BEEF-vdW predicts that Cr₂Ir [Fd-3m] has a formation energy of -0.1 eV/atom.
Experimentally, B2O3 (P3121) has a formation enthalpy of -1272.8 kJ/mol (α (hexagonal), single crystal). PBEsol predicts that B₂O₃-I (starting from the P31 structure) has a formation energy of -2.4 eV/atom.